{"formula": "CdI2-type hafnium(IV) sulfide", "xc": "MS2", "remark": "doubtful: it includes the strain energy of another functional's geometry", "formation energy from the elements [eV per atom]": -1.7}
{"formula": "AgCu", "sg": "P4/nmm", "xc": "optPBE-vdW", "remark": "doubtful: it includes the strain energy of another functional's geometry", "formation energy from the elements [eV per atom]": 0.1}
{"formula": "CaI6Sr2", "sg": "C2/m", "xc": "DFT-LDA", "remark": "doubtful: it includes the strain energy of another functional's geometry", "formation energy from the elements [eV per atom]": -2.0}
{"formula": "ordered Mg0.25Cd0.125Hg0.625S", "sg": "I-42m", "xc": "DFT (PBEsol)", "formation energy from the elements [eV per atom]": -0.6}
{"formula": "Al4CuNi5", "sg": "P4/mmm", "xc": "MACE-MPA-0 (machine-learned potential)", "formation energy from the elements [eV per atom]": -0.5}
{"formula": "VW3B8", "sg": "P6/mmm", "xc": "MACE-MPA-0 (machine-learned potential)", "formation energy from the elements [eV per atom]": -0.3}
{"formula": "AgCu4Zn5", "sg": "P4/mmm", "xc": "r²SCAN+D3(BJ)-ATM", "formation energy from the elements [eV per atom]": -0.1}
{"formula": "Hg3Se4Sn", "sg": "I-42m", "xc": "DFT (PBEsol)", "formation energy from the elements [eV per atom]": -0.2}